Formula  Space group  System  Functional  Remark  Result
MgZnSSe  Cm, no. 8  -  DFT-r2SCAN  -  lattice constant a 14.82 Å; lattice constant b 4.010 Å; lattice constant c 6.933 Å
Ti5Ru6Sb  Immm, no. 71  -  DFT-r2SCAN  -  lattice constant a 4.359 Å; lattice constant b 6.168 Å; lattice constant c 13.11 Å; density 9.113 g/cm³; mean distance to the nearest neighbour 2.647 Å; shortest distance between two atoms 2.637 Å
TiMo2TaS8  P-6m2, no. 187  -  rVV10  -  lattice constant a 3.289 Å; lattice constant c 24.59 Å
Ta2NbSi2  P4/mbm, no. 127  Mn on the Nb site (MnNb), 1/6 substitution  DFT-r2SCAN  -  lattice constant a 6.675 Å; lattice constant c 3.505 Å; mean distance from the doped site to its 4 nearest neighbours 2.582 Å; change in volume per atom -0.773 %
Cu3Au-type Pt3In  -  Sb on the In site (SbIn), 1/8 substitution  DFT-r2SCAN  -  lattice constant a 4.017 Å; mean distance from the doped site to its 12 nearest neighbours 2.844 Å; change in volume per atom 0.185 %
β-Nb2C  P-31m  W substituting for Nb, 1 in 18  DFT-r2SCAN  -  lattice constant a 5.419 Å; lattice constant c 4.931 Å; mean distance from the doped site to its 3 nearest neighbours 2.138 Å; change in volume per atom -0.779 %
LaYAl2  Fm-3m, no. 225  Ni on the Al site (NiAl), 1/16 substitution  DFT-r2SCAN  -  lattice constant a 7.393 Å; mean distance from the doped site to its 8 nearest neighbours 3.111 Å; change in volume per atom -0.761 %
In3GaAl2P6  C222  -  DFT-HSE06  -  lattice constant a 5.665 Å; lattice constant b 17.01 Å; lattice constant c 5.694 Å; density 3.958 g/cm³; mean distance to the nearest neighbour 2.424 Å; mean distance from Al to its 4 nearest neighbours 2.388 Å
Sc8Te  P-62m, no. 189  -  DFT-r2SCAN  -  lattice constant a 8.475 Å; lattice constant c 3.539 Å; density 3.675 g/cm³; mean distance to the nearest neighbour 3.055 Å; shortest distance between two atoms 2.958 Å
CdSiN2  Pna21, no. 33  C on the N site (CN) (site 2 of 2), 1/16 substitution  DFT-r2SCAN  -  lattice constant a 5.433 Å; lattice constant b 6.728 Å; lattice constant c 5.237 Å; mean distance from the doped site to its 2 nearest neighbours 1.840 Å; change in volume per atom 0.961 %
Ga5AlN5As  Cm, no. 8  O on the N site (ON) (site 3 of 5), 1/15 substitution  DFT-r2SCAN  -  lattice constant a 12.30 Å; lattice constant b 3.324 Å; lattice constant c 7.919 Å; mean distance from the doped site to its 4 nearest neighbours 2.053 Å; change in volume per atom 1.153 %
Cd3SeTe2  Cc, no. 9  Sb on the Se site (SbSe), 1/6 substitution  DFT-r2SCAN  -  lattice constant a 7.874 Å; lattice constant b 13.59 Å; lattice constant c 7.925 Å; mean distance from the doped site to its 4 nearest neighbours 2.773 Å; change in volume per atom 1.012 %
SrZnSi  P63/mmc, no. 194  Ga on the Si site (GaSi), 1/8 substitution  DFT-r2SCAN  -  lattice constant a 4.283 Å; lattice constant c 9.084 Å; mean distance from the doped site to its 3 nearest neighbours 2.490 Å; change in volume per atom 0.922 %
Sr2Au4Zn3Ga  C222  Al substituting for Zn (4-fold site), 1 in 9  DFT-PBEsol  -  lattice constant a 6.329 Å; lattice constant b 6.487 Å; lattice constant c 10.14 Å; mean distance from the doped site to its 4 nearest neighbours 2.568 Å; change in volume per atom -0.024 %
Zn2PN3  Cmc21  Pb substituting for Zn, 1 in 12  DFT-HSE06  -  lattice constant a 9.485 Å; lattice constant b 5.550 Å; lattice constant c 4.964 Å; mean distance from the doped site to its 4 nearest neighbours 2.388 Å; change in volume per atom 3.904 %
Ba3Pd2Zn4  C2/m, no. 12  Li on the Zn site (LiZn) (next to 1 Pd and 2 Zn), 1/12 substitution  DFT-r2SCAN  -  lattice constant a 12.15 Å; lattice constant b 4.531 Å; lattice constant c 9.105 Å; mean distance from the doped site to its 3 nearest neighbours 2.735 Å; change in volume per atom 0.813 %
MgRhSi2  Cmcm  -  DFT-r2SCAN  -  lattice constant a 3.733 Å; lattice constant b 8.941 Å; lattice constant c 7.236 Å; density 5.044 g/cm³; mean distance to the nearest neighbour 2.485 Å; shortest distance between two atoms 2.468 Å
BaTiO3  Amm2  Cr substituting for Ti, 1 in 8  DFT-r2SCAN  -  lattice constant a 3.952 Å; lattice constant b 5.702 Å; lattice constant c 5.736 Å; mean distance from the doped site to its 6 nearest neighbours 1.985 Å; change in volume per atom -0.739 %
In7P2As2Sb3  I-4m2  Bi substituting for Sb (site 1 of 2), 1 in 6  DFT-r2SCAN  -  lattice constant a 4.422 Å; lattice constant c 43.85 Å; mean distance from the doped site to its 4 nearest neighbours 2.853 Å; change in volume per atom 0.675 %
Li3IrO4  P-1  Na substituting for Li (site 1 of 2), 1 in 18  DFT-r2SCAN  -  lattice constant a 3.074 Å; lattice constant b 5.052 Å; lattice constant c 5.053 Å; mean distance from the doped site to its 6 nearest neighbours 2.210 Å; change in volume per atom 2.092 %
inverse spinel NiGa2O4  Imma, no. 74  N on the O site (NO) (next to 3 Ga and 1 Ni), 1/16 substitution  DFT-r2SCAN  not the ground state  lattice constant a 5.820 Å; lattice constant b 5.898 Å; lattice constant c 8.179 Å; mean distance from the doped site to its 4 nearest neighbours 1.932 Å; change in volume per atom -0.323 %
AgBiSnS4  Imma  Sb substituting for Sn, 1 in 4  DFT-r2SCAN  -  lattice constant a 7.779 Å; lattice constant b 7.957 Å; lattice constant c 11.19 Å; mean distance from the doped site to its 6 nearest neighbours 2.672 Å; change in volume per atom 0.450 %
Pt3Ni  Pmmm, no. 47  -  DFT-r2SCAN  -  lattice constant a 2.743 Å; lattice constant b 3.804 Å; lattice constant c 5.500 Å; density 18.64 g/cm³; mean distance to the nearest neighbour 2.674 Å; shortest distance between two atoms 2.632 Å
Rb2VF5  Immm  -  DFT-PBEsol  -  lattice constant a 3.939 Å; lattice constant b 6.327 Å; lattice constant c 11.58 Å; density 3.648 g/cm³; mean distance to the nearest neighbour 2.137 Å; mean distance from V to its 6 nearest neighbours 1.942 Å